{"compound": "4H-SiC", "space_group": "P63mc", "system": "S on C's site next to a vacancy of Si, 4H polytype, charge -1, spin 1/2, on the hexagonal site of C and the quasi-cubic site of Si, about C1 symmetry, nucleus: C with 3 Si at 1.79 Å, 3.41 Å from the atom with the most spin", "method": "PBEsol on HSE06 geometries", "¹³C isotropic hyperfine parameter a_iso [MHz]": 15.5, "axial component b of the carbon-13 hyperfine tensor (A∥ = a + 2b) [MHz]": 9.15, "net spin within the atom's Voronoi cell [electrons]": 0.103}
{"compound": "cubic diamond (C)", "system": "magnesium–boron defect pair (Mg_C–B_C), charge +1, spin 1, about C3v symmetry, nucleus: C with 4 C at 1.50 to 1.56 Å, 1.5 Å from the atom with the most spin, mean of 6 alike", "method": "HSE06", "¹³C isotropic hyperfine parameter a_iso [MHz]": -5.84, "axial component b of the carbon-13 hyperfine tensor (A∥ = a + 2b) [MHz]": 1.47, "net spin within the atom's Voronoi cell [electrons]": 0.011, "N_s↑ − N_s↓ in the atom's PAW sphere [electrons]": -0.002, "local p-channel spin population (PAW-sphere projection) [electrons]": 0.003}